Simulation summary

Formula  Theory  Log10 of the telegraph noise in µV
isolated zirconium in 6-nm-thick HfO2 atop 1.25-nm-thick SiO2  HSE06 trap levels in a Markov noise model with charge-sheet steps  2.59